Simulation summary

compound; space group; functional; crystallographic density Dx [g/cm³]; signed distance to the hull of all other phases (positive above) [meV/atom]; atomisation energy per atom [eV/atom]; density of states at the Fermi energy [per eV per atom]
B2 La1 Os2 Rh1; Cmmm, no. 65; r2SCAN; 12.95; 76; 6.79; 0.52